Computed values

r²SCAN+rVV10 run on amorphous Al2O3 with 7.2 OH/nm², N,N-dimethylaniline adsorbed, surface cell area 1.11 nm² (remark: one patch of a glass that a learned potential made; the slab has a lower form) finished: closest N···Al contact, N of the molecule to Al of the surface = 2.21 angstrom, percentage elongation of the most stretched N-C bond of the adsorbate = 6 %, Bader charge of the adsorbate = 0.04 e